DFT results

Q: What does RPBE give for Cl2 adsorbate on the clean (111) surface of copper (coverage 1.14 per nm², reacted: split into 2 × Cl (on Cu), 1 Cl-Cl bond opened)?
A: The shortest bond from adsorbate Cl to surface Cu is 2.41 Å.